rev-vdW-DF2 gives Mo((CH3)3CN)2 adsorbed on Mo(111) a shortest bond from adsorbate Mo to surface Mo of 2.49 Å, a shortest bond from adsorbate C to surface Mo of 2.67 Å, a shortest bond from adsorbate N to surface Mo of 2.09 Å, a longest C-C bond length within the adsorbate of 1.54 Å, a Mo-N bond length within the adsorbate of 2.04 Å and a C-N bond length within the adsorbate of 1.49 Å.